First-principles data

When the Ti_Zr–Y_Zr complex in monoclinic zirconia [P2_1/c, monoclinic] (charge 0, spin 1/2, about C1 symmetry, nucleus: O with 3 Zr at 2.18 to 2.22 Å and 1 O at 2.33 Å, with the most spin) is calculated with HSE06 hybrid DFT (remark: a lower, rearranged state exists), the principal ¹⁷O hyperfine value (smallest in size) is 59.7 MHz, the principal ¹⁷O hyperfine value (middle in size) is 60.3 MHz, the principal ¹⁷O hyperfine value (largest in size) is -276 MHz and the core-polarization part of the isotropic ¹⁷O hyperfine coupling is 96.5 MHz.
We ran HSE06 hybrid DFT on the Si_Hf–Zr_Hf complex in monoclinic hafnium oxide [P2_1/c, monoclinic] (charge +1, spin 1/2, about C1 symmetry, nucleus: O with 3 Hf at 2.07 to 2.18 Å and 1 O at 2.18 Å, with the most spin) and found that its principal ¹⁷O hyperfine value (smallest in size) is 7.28 MHz, its principal ¹⁷O hyperfine value (middle in size) is 7.90 MHz, its principal ¹⁷O hyperfine value (largest in size) is -236 MHz and its core-polarization part of the isotropic ¹⁷O hyperfine coupling is 69.6 MHz.
We ran HSE06 hybrid DFT on vanadium (V, which isn't a vacancy) on Al's site in alpha-Al2O3 [R-3c] (charge +1, spin 1/2, about C1 symmetry, nucleus: O with 3 Al at 1.87 to 2.00 Å and 1 V at 1.91 Å, 1.91 Å from the atom with the most spin) and found that its principal ¹⁷O hyperfine value (smallest in size) is 6.82 MHz, its principal ¹⁷O hyperfine value (middle in size) is 8.29 MHz, its principal ¹⁷O hyperfine value (largest in size) is -10.7 MHz and its core-polarization part of the isotropic ¹⁷O hyperfine coupling is 2.41 MHz.
We ran HSE06 hybrid DFT on the Si_Hf–Sr_Hf complex in ordered Hf0.5Zr0.5O2 [Pc, monoclinic] (polar orthorhombic phase, Hf and Zr in alternate (001) planes, charge -1, spin 1/2, about C1 symmetry, nucleus: O with 1 Si at 1.68 Å, 1 Zr at 2.25 Å and 1 Sr at 2.62 Å, 2.07 Å from the atom with the most spin) (remark: this charge is never the stable one) and found that its principal ¹⁷O hyperfine value (smallest in size) is -32.5 MHz, its principal ¹⁷O hyperfine value (middle in size) is -32.6 MHz, its principal ¹⁷O hyperfine value (largest in size) is -206 MHz and its core-polarization part of the isotropic ¹⁷O hyperfine coupling is 48.7 MHz.